Calculated properties

Q: What does DFT-r2SCAN give for GeSiW (I4mm)?
A: The density is 11.08 g/cm³, the mean distance to the nearest neighbour is 2.621 Å, the lattice constant a is 3.267 Å, the lattice constant c is 7.995 Å and the mean distance from the W site to its 12 nearest neighbours is 2.762 Å.

Q: What does DFT-PBEsol give for AgInAl3 (I4mm)?
A: The density is 5.225 g/cm³, the mean distance to the nearest neighbour is 2.683 Å and the mean distance from Ag to its 5 nearest neighbours is 2.617 Å.

Q: What does r2SCAN+rVV10 give for HfS2Se4Sn2 (P3m1)?
A: The density is 5.913 g/cm³, the mean distance to the nearest neighbour is 2.651 Å, the lattice constant a is 3.747 Å, the lattice constant c is 18.38 Å and the mean distance from the Hf site to its 6 nearest neighbours is 2.668 Å.

Q: What does DFT-r2SCAN give for GeMg2O6Ti (C2/m)?
A: The density is 4.680 g/cm³, the mean distance to the nearest neighbour is 1.942 Å, the lattice constant a is 9.357 Å, the lattice constant b is 2.841 Å, the lattice constant c is 7.086 Å and the β of the conventional cell is 92.96 °.

Q: What does DFT-r2SCAN give for AgAuCaGaMg (C222_1)?
A: The density is 6.827 g/cm³, the mean distance to the nearest neighbour is 2.796 Å, the lattice constant a is 5.898 Å, the lattice constant b is 12.27 Å, the lattice constant c is 5.903 Å and the mean distance from the Ga site to its 8 nearest neighbours is 2.822 Å.

Task: estimate the DFT-r2SCAN result for BeCd2S2Se (I-4m2).
Answer: density 4.681 g/cm³, mean distance to the nearest neighbour 2.385 Å, lattice constant a 3.899 Å, lattice constant c 17.59 Å and mean distance from the Be site to its 4 nearest neighbours 2.213 Å

Task: estimate the DFT-HSE06 result for HgMgO3Zn (P2/m).
Answer: density 7.815 g/cm³, mean distance to the nearest neighbour 2.042 Å, lattice constant a 5.423 Å, lattice constant b 3.136 Å, lattice constant c 8.647 Å and β of the conventional cell 102.1 °

Q: What does DFT-r2SCAN give for ordered In0.75Ga0.25As0.25Sb0.75 (R3m)?
A: The density is 5.553 g/cm³, the mean distance to the nearest neighbour is 2.701 Å, the lattice constant a is 4.484 Å, the lattice constant c is 44.02 Å and the mean distance from the As site to its 4 nearest neighbours is 2.695 Å.

Task: estimate the DFT-HSE06 result for CaHfLi2Se5Sr (Cm).
Answer: density 5.040 g/cm³, mean distance to the nearest neighbour 2.648 Å, lattice constant a 13.56 Å, lattice constant b 3.982 Å, lattice constant c 10.23 Å and β of the conventional cell 121.5 °

Q: What does DFT-HSE06 give for ordered Cd0.25Mg0.75Se0.25Te0.75 (P3m1)?
A: The density is 4.168 g/cm³, the mean distance to the nearest neighbour is 2.720 Å, the lattice constant a is 4.510 Å, the lattice constant c is 14.64 Å and the mean distance from the Cd site to its 4 nearest neighbours is 2.815 Å.

Q: What does DFT-r2SCAN give for LaGa2Al4 (Cmmm)?
A: The density is 4.765 g/cm³, the mean distance to the nearest neighbour is 2.689 Å, the lattice constant a is 4.288 Å, the lattice constant b is 14.74 Å, the lattice constant c is 4.258 Å and the mean distance from the La site to its 16 nearest neighbours is 3.393 Å.

Task: estimate the DFT-HSE06 result for La4Lu2O9 (P-3m1).
Answer: density 7.663 g/cm³, mean distance to the nearest neighbour 2.341 Å, lattice constant a 3.815 Å, lattice constant c 18.05 Å and mean distance from the Lu site to its 4 nearest neighbours 2.240 Å

Q: What does DFT-r2SCAN give for Mg6O8Pb (Fm-3m)?
A: The density is 4.997 g/cm³, the mean distance to the nearest neighbour is 2.142 Å, the lattice constant a is 8.615 Å and the mean distance from the Pb site to its 6 nearest neighbours is 2.128 Å.

Q: What does DFT-r2SCAN give for CoGeMoRh5 (Pmmm)?
A: The density is 11.43 g/cm³, the mean distance to the nearest neighbour is 2.641 Å, the lattice constant a is 3.750 Å, the lattice constant b is 5.327 Å, the lattice constant c is 5.399 Å and the mean distance from the Ge site to its 12 nearest neighbours is 2.681 Å.

Task: estimate the DFT-r2SCAN result for AgCuIn2SSeTe2 (P1).
Answer: density 5.661 g/cm³, mean distance to the nearest neighbour 2.485 Å, lattice constant a 6.082 Å, lattice constant b 6.102 Å, lattice constant c 7.412 Å and mean distance from Se to its 4 nearest neighbours 2.617 Å

Q: What does r2SCAN+D3(BJ) give for NbWS4 (P2/m)?
A: The density is 5.963 g/cm³, the mean distance to the nearest neighbour is 2.430 Å, the mean distance from Nb to its 6 nearest neighbours is 2.462 Å and the mean distance from W to its 6 nearest neighbours is 2.424 Å.